crystal; symmetry; theory; Ce–S nearest-neighbor distance [angstrom]; Pb–S nearest-neighbor distance [angstrom]; K–S nearest-neighbor distance [angstrom]
K3PbCe2S6 (potassium lead cerium sulfide); C2/m; r²SCAN+rVV10; 2.80; 2.97; 3.11